DFT results

Within PW91, the (010) surface of Al3As2Sb (space group Imm2) (thickness t = 6.3 Å) is found to have a work function of 4.95 eV.
Within DFT (PBEsol), the (11-20) surface of Al5N2P2As (space group R3m) (thickness t = 5.4 Å) is found to have a mean NN distance of 2.104 Å, a vertical distance between the film's topmost and bottommost nuclei of 4.693 Å and a smallest interatomic separation of 1.817 Å.
The (11-20) surface of VMoN2 (space group P-6m2) (6.9 Å film) was studied in PET-MAD-S 1.6 (machine-learned potential), where its surface energy equals 2.70 J/m^2.
Au_Co (site 4 of 4) in Ti-Ta-Co-Cu compound TiTaCo8Cu2 (space group R3m) (doped with 4.17% gold) was studied in DFT (r2SCAN) (remark: doubtful), where its density of states within about 0.4 eV of the Fermi energy equals 0.865 states/eV per atom, its spin polarization around the Fermi energy equals -49.46 %, its total magnetic moment per cell equals 30.69 μB and its maximum atom-resolved spin moment equals 1.753 μB.
C_i^{0} in vanadium tungsten molybdenum silicide VWMoSi6 (space group Fmm2) (27-site supercell, all Δμ = 0 relative to the elemental phases) was studied in r2SCAN+SOC (remark: doubtful: it includes the strain energy of another functional's geometry), where its E_form equals 3.42 eV.
Within DFT-LDA, a two-dimensional crystal of NbSeTe (space group P63mc) (2-layer) (remark: doubtful) is found to have a work function of 5.34 eV.
monoclinic Cr5Te8 was studied in DFT (PBEsol), where its a-axis lattice constant equals 11.88 Å, its b-axis length equals 7.752 Å and its c lattice constant equals 8.900 Å.
Al_C in CSi7 (space group R3m) (1-in-4 replacement) was studied in DFT (PBEsol), where its density of states within about 0.4 eV of the Fermi energy equals 0.181 states/eV per atom.
Vac_Ta^{0} (3-fold site) in tantalum niobium carbide Ta2Nb2C3 (space group R3m) (28 atoms per supercell) was studied in BLYP, where its density of states within about 0.4 eV of the Fermi energy equals 0.476 states/eV per atom.
The (10-10) surface of titanium molybdenum nitride TiMoN2 (space group P-3m1) (thickness t = 7.3 Å) was studied in DFT-LDA, where its calculated electronic band gap equals 0.00 eV.
A (001) thin film of potassium iodide KI (thickness ~11 Å, Na replacing the outermost K atoms) was studied in optB88-vdW, where its calculated minimum vertical band gap equals 3.478 eV.
A two-dimensional crystal of ordered Hf0.8Zr0.2Se2 (space group C2/m) (1 monolayer) was studied in PBE+D3(BJ), where its conduction band minimum below the vacuum level equals 5.02 eV.
Sc_Al^{0} in scandium gallium aluminum nitride Sc2Ga2AlN5 (space group R-3m) (40 atoms per supercell) was studied in DFT (PBEsol), where its mean outward NN displacement Δr around the defect equals 0.067 Å and its largest displacement magnitude among host-lattice atoms equals 0.071 Å.
Within DFT (PBEsol), Cu_i^{0} in barium aluminum arsenide Ba3AlAs3 (space group Cmce) (28 atoms per supercell) is found to have a calculated largest spacing between adjacent energy levels near the Fermi level of 0.616 eV and a calculated energy gap between occupied and unoccupied states of 0.000 eV.
Within hybrid DFT (HSE06), a two-dimensional crystal of Sb2STe2 (space group R3m) (2-layer) (remark: doubtful) is found to have an ionization potential of 4.39 eV.
Within DFT (r2SCAN), the (11-20) surface of MgCd2SeTe2 (space group P3m1) (thickness t = 8.9 Å) is found to have an ionization potential of 5.79 eV.
Within rev-vdW-DF2, a two-dimensional crystal of palladium arsenide PdAs2 (space group I4/mmm) (1 monolayer) is found to have a calculated electronic band gap of 0.00 eV.
The (0001) surface of hcp Cu (space group P63/mmc) (12.6 Å film) was studied in vdW-DF-cx (remark: doubtful: it includes the strain energy of another functional's geometry), where its surface energy equals 1.72 J/m^2. Experiment gives Cu (Fm-3m) a mean surface energy of 1.7 J/m² (approximate, solid-vapour).
The (110) surface of zinc-blende ZnO (thickness t = 6.5 Å) was studied in PBE0@PBE, where its calculated minimum vertical band gap equals 3.701 eV. When bulk ZnO (zinc blende, F-43m) is measured, the band gap is 3.27 eV.
Within DFT (PBE), the (110) surface of Mg4ZnO5 (space group C2/m) (11.3 Å film) (remark: doubtful: it includes the strain energy of another functional's geometry) is found to have a surface energy of 2.35 J/m^2.
Al3AsSb2 (space group Cm) was studied in SCAN, where its calculated largest spacing between adjacent energy levels near the Fermi level equals 1.271 eV and its calculated energy gap between occupied and unoccupied states equals 1.271 eV.
Within LAK, the (11-20) surface of CaGaGeH (space group P3m1) (6.2 Å film) is found to have an ionization potential of 4.25 eV.
Within DFT (PBE), the (11-20) surface of SnGeSeTe (space group R3m) (thickness t = 8.4 Å) is found to have an ionization potential of 4.76 eV.
A two-dimensional crystal of iron chloride FeCl3 (space group P312) (2-layer) was studied in rev-vdW-DF2, where its ionization potential equals 7.22 eV.